SiI2* → SiI* + I* on Co/Si-terminated CoSi2(110) by optB88-vdW//rev-vdW-DF2 (remark: the same calculation in rev-vdW-DF2 missed its lab check) => apparent activation barrier, referenced to the gas-phase reactant -2.34 eV
NiSi2 [Fm-3m], substitutional Al on the Ni site (Al_{Ni}), rich limits set by the pure elements or spontaneous vacancies, ignoring other compounds by r2SCAN (remark: not checked against measurements) => Al impurity formation energy in the Ni-rich limit, referenced to bulk Al 2.40 eV, Al impurity formation energy in the Si-rich limit, referenced to bulk Al 2.06 eV
amorphous In-Zn-O with In:Zn = 5:1, In atom (bonded to 6 O at 2.08 to 2.23 Å), defect-free, quenched sample 3 by r2SCAN with semicore states (remark: such values missed their lab check, which had only other elements; a learned potential made the glass) => indium-115 quadrupolar coupling C_Q 141 MHz
bilayer MoSSe along the AbA BcB → AbA CaC sliding path (bottom layer S-Mo-Se, top layer Se-Mo-S, read upward), at +4% biaxial strain, sites lettered from the bottom, anions in capitals by HSE06-D3(BJ) on r2SCAN+rVV10 geometries (remark: not checked against measurements) => Δ(V_vac,top − V_vac,bottom) 96.6 mV, 2D ferroelectric polarization (half the magnitude of the out-of-plane dipole change per area on switching) 0.428 pC/m